DFT results

Formula & Space group & System & Method & Remark & ¹¹B Fermi contact term A$_{iso}$ [MHz] & Dipolar hyperfine coupling T of ¹¹B (A∥ = a$_{iso}$ + 2T) [MHz] \\
\hline
h-BN & P63/mmc & N on B's site, at the measured lattice, charge +1, spin 1/2, about D3h symmetry, nucleus: B with 3 N at 1.44 to 1.46 Å, 4.35 Å from the atom with the most spin, mean of 3 alike & r²SCAN on HSE06 geometries & in a test radical the isotropic part was over 25% off the all-electron value & -1.15 & 0.32 \\